Calculated properties

At the HLE17 level, Se$_\text{N}$ (site 2 of 2) in orthorhombic MgSiN$_2$ (Pna2$_1$, orthorhombic) (6.25% Se-doped) shows a net spin magnetisation per cell of 0.997 μ_B and a maximum spin magnetic moment on a single atom of 0.170 μ_B. At the HSE06 level, MgSc$_3$Zn(010) (Cmcm, orthorhombic) (9.5 Å thick layer) (remark: doubtful: it includes the strain energy of another functional's geometry) shows a surface energy σ of 1.3 J/m². According to PBE0, neutral V$_\text{Cs}$ (next to 2 As, 4 Ca, 4 Cs and 4 P) in Cs$_2$Ca$_2$PAs (P4mm, tetragonal) (periodic cell with 48 atoms) has a theoretical widest band gap in the vicinity of the Fermi level of 2.236 eV, a net spin magnetisation per cell of 1 μ_B and a maximum spin magnetic moment on a single atom of 0.127 μ_B. According to HSE06, Sn substituting for Ge in Sr2GeO4 (P21/c) (1 in 4) has a theoretical widest band gap in the vicinity of the Fermi level of 4.876 eV and a theoretical gap between the highest occupied and lowest unoccupied levels of 4.876 eV. According to HSE06, Si$_\text{O}$ in alpha-BeO (site fraction 1/24) has a cell length a of 2.723 Å, a unit cell dimension c of 4.473 Å, an average distance from the dopant site to its 4 nearest neighbors of 2.050 Å and a per-atom volume change ΔV/V$_0$ of 5.278 %. According to PBEsol, FeCo2Pt (P4/mmm) has a K$_0$ of 227 GPa. At the r²SCAN level, neutral V$_\text{Y}$ (site 1 of 2) in LaY$_3$Te$_4$ (Cmmm, orthorhombic) (periodic cell with 48 atoms) shows an average outward movement of the atoms coordinating the defect site of -0.074 Å and a max. displacement of host atoms of 0.080 Å. According to PBEsol, Se$_\text{F}$ in a sheet of UO$_2$F$_2$ (site fraction 1/14) has a net spin magnetisation per cell of 1 μ_B and a maximum spin magnetic moment on a single atom of 0.571 μ_B. At the r²SCAN level, Cu$_6$As$_2$PS$_7$ (Cc, monoclinic) (middle dopant pair) shows a minimum P–P separation of 5.279 Å. At the PET-OMat-S (machine-learned potential) level, Li$_{14}$Cu$_2$O$_9$ (P$\bar{3}$, trigonal) shows a modulus of rigidity (Hill average) of 41.21 GPa, an E$_{VRH}$ of 106.0 GPa, a C11 of 143.1 GPa, a C12 of 51.91 GPa, a C13 of 54.86 GPa and a C33 of 133.6 GPa. At the HSE06 level, Mg$_4$YPt$_5$(101) (P4/mmm, tetragonal) (9.8 Å thick layer) (remark: doubtful: it includes the strain energy of another functional's geometry) shows a surface energy σ of 1.6 J/m². According to SCAN+rVV10, neutral Ti$_\text{Zr}$ in HfZr$_4$TiSi$_4$ (P4/m, tetragonal) (30-site supercell, all Δμ = 0 relative to the elemental phases) (remark: doubtful: it includes the strain energy of another functional's geometry) has an E$_f$ of 0.6 eV. At the r²SCAN level, MnNiAl$_2$ (P4/mmm, tetragonal) (remark: doubtful) shows a cell volume per atom of 13 Å³/atom. At the r²SCAN level, the (001) surface of ScFe4Si2 (P42/mnm) (9.3 Å film) shows a net magnetization of 1.2 μ_B/atom. At the r²SCAN level, Al substituting for Si in Cu2SiO3 (Cmc21) (1 in 6) shows an energy of substitution of 0.1 eV. At the HSE12 level, the (11-20) surface of CaZnPH (R-3m) (9.9 Å film) shows a theoretical direct gap E$_g$,dir of 2.184 eV. At the MACE-MPA-0 (machine-learned potential) level, Cr$_2$HfZrN$_4$ (R3m, rhombohedral) shows a C44 of 117.3 GPa and a ν$_{VRH}$ of 0.294. According to optB86b-vdW, a neutral vanadium-on-zirconium antisite in ZrV$_4$W (F$\bar{4}$3m, cubic) (24-site supercell, all Δμ = 0 relative to the elemental phases) (remark: doubtful: it includes the strain energy of another functional's geometry) has an E$_f$ of 0.3 eV. At the vdW-DF-cx level, a nanosheet of Bi$_2$Sb$_4$S$_4$Te$_5$ (Cm, monoclinic) (2 monolayers) shows an electron affinity of 4.8 eV. According to LDA, Ag$_7$Al$_3$ (P1, triclinic) has a density of states within about 0.4 eV of the Fermi energy of 0.262 states/eV per atom. At the r²SCAN level, O$_\text{N}$ (site 2 of 3) in Nb$_3$CN$_2$ (P$\bar{6}$m2, hexagonal) (site fraction 1/16) shows a cell length a of 2.985 Å, a unit cell dimension c of 17.23 Å, an average distance from the dopant site to its 6 nearest neighbors of 2.274 Å and a per-atom volume change ΔV/V$_0$ of 0.098 %. At the SevenNet-0 (machine-learned potential) level, BaCaPt$_3$Cu (R3m, rhombohedral) shows a modulus of rigidity (Hill average) of 29.67 GPa, an E$_{VRH}$ of 81.87 GPa, a mixing energy relative to Ca$_2$Pt$_3$Cu and Ba$_2$Pt$_3$Cu in the R$\bar{3}$m structure of 27.30 meV per atom, a ν$_{VRH}$ of 0.380, a longitudinal sound speed in the polycrystalline material of 3.662 km s⁻¹ and an aggregate shear-wave velocity V$_S$ of 1.613 km s⁻¹. At the r²SCAN level, a neutral La-site vacancy (V_La) in LaK2RbBr6 (No. 146) (40-atom cell) shows a net spin magnetisation per cell of 3 μ_B and a maximum spin magnetic moment on a single atom of 0.443 μ_B. At the PET-MAD-S 1.6+D3(BJ) (machine-learned potential) level, Sc$_2$S$_3$(10$\bar{1}$0) (R$\bar{3}$c, rhombohedral) (5.5 Å thick layer) shows a surface energy σ of 1.1 J/m². According to r²SCAN, Mn$_2$ZnC (P6$_3$/mmc, hexagonal) has a cell length a of 2.863 Å, a unit cell dimension c of 12.73 Å, a ρ$_{calc}$ of 6.880 g/cm³, an average distance from each atom to its closest neighbor of 2.148 Å and a shortest interatomic distance of 1.971 Å. According to vdW-DF2, the (11-20) surface of Cd2In2O5 (R3m) (5.3 Å film) has a VBM depth below vacuum of 5.9 eV. At the optB86b-vdW level, KZnSb(11$\bar{2}$0) (P$\bar{6}$m2, hexagonal) (11.2 Å thick layer) shows an electron affinity of 3.2 eV. At the vdW-DF2 level, neutral V$_\text{Ga}$ (site 6 of 6) in Ga$_3$AlP$_4$ (P3m1, trigonal) (periodic cell with 48 atoms) (remark: doubtful) shows a theoretical widest band gap in the vicinity of the Fermi level of 0.822 eV. According to r²SCAN, neutral C$_\text{i}$ in Fe$_2$Ge$_3$ (P$\bar{4}$c2, tetragonal) (periodic cell with 40 atoms) (remark: doubtful) has a net spin magnetisation per cell of 2 μ_B and a maximum spin magnetic moment on a single atom of 1.418 μ_B. According to mTASK, Mn$_\text{Ta}$ in Ta$_2$O$_5$ (Pmmn, orthorhombic) (25% Mn-doped) has a net spin magnetisation per cell of 2 μ_B and a maximum spin magnetic moment on a single atom of 3.139 μ_B. At the HSE06 level, W3Sn (Pm-3n) (remark: doubtful: it includes the strain energy of another functional's geometry) shows an E$_f$ of 0.4 eV per atom. According to r²SCAN, Sc$_\text{Hf}$ (site 1 of 2) in Hf$_3$ZrC$_4$ (P4/mmm, tetragonal) (site fraction 1/12) has a density of states within about 0.4 eV of the Fermi energy of 0.153 states/eV per atom.